Computed values

With transition-state theory on optB88-vdW//r2SCAN+rVV10 (no better than guessing on published processes), we obtain for the initial uptake of (1-ethyl-1,4-cyclohexadiene)(ethylbenzene)ruthenium with no inhibitor on bare Ru(0001) versus α-cristobalite SiO2(101) with 4.9 Si-H per nm² (precursor at 10 Pa) (remark: r2SCAN+rVV10 missed its lab check on sticking probabilities; first steps on ideal surfaces, not a film's selectivity; this approach missed its lab check on selectivity; uptake on H-terminated cristobalite is rough; uptake on Ru(0001) may be too high) a log10 of the uptake rate on Ru(0001) over that on H-terminated cristobalite (150 °C) of 13.2, a log10 of the uptake rate on Ru(0001) over that on H-terminated cristobalite (250 °C) of 11.5 and a log10 of the uptake rate on Ru(0001) over that on H-terminated cristobalite (350 °C) of 10.4.